Simulation summary

Si0.5Ge0.5(100)-(2×1), with one Cl on each dimer atom versus amorphous SiO2 with 4.1 OH per nm², initial uptake of Ge2H6 with no inhibitor, precursor at 10 Pa | transition-state theory on HSE06-D3(BJ)//r2SCAN+rVV10 (no better than guessing on published processes) (remark: r2SCAN+rVV10 missed its lab check on sticking probabilities; first steps on ideal surfaces, not a film's selectivity; one patch of a glass that a learned potential made; the limits are for a further step that takes 1 s or no time; the slab has a lower form; this approach missed its lab check on selectivity; uptake on Cl-terminated SiGe may be too low) | lower bound on log10 S at 400 °C (S being the uptake rate on Cl-terminated SiGe divided by that on SiO2): -4.1 | lower bound on log10 S at 500 °C (S being the uptake rate on Cl-terminated SiGe divided by that on SiO2): -5.3 | lower bound on log10 S at 600 °C (S being the uptake rate on Cl-terminated SiGe divided by that on SiO2): -6.2 | upper bound on log10 of the uptake rate ratio of Cl-terminated SiGe to SiO2 at 400 °C: 1.2 | upper bound on log10 of the uptake rate ratio of Cl-terminated SiGe to SiO2 at 500 °C: 1.1 | upper bound on log10 of the uptake rate ratio of Cl-terminated SiGe to SiO2 at 600 °C: 1.0